First-principles data

gaseous RuO3⁻, doublet, anion of: ruthenium trioxide | ωB97X-D3(BJ) | distance from the Ru centre to the nearest ligand O atom 1.680 Å | longest center-to-ligand Ru–O distance 1.716 Å | minimum O-Ru-O angle 112 deg | max. bond angle O-Ru-O 124 deg
gaseous RuO2(OH), name: hydroxodioxoruthenium | ωB97X-D3(BJ) | distance from the Ru centre to the nearest ligand O atom 1.648 Å | longest center-to-ligand Ru–O distance 1.853 Å | minimum O-Ru-O angle 115 deg | max. bond angle O-Ru-O 127 deg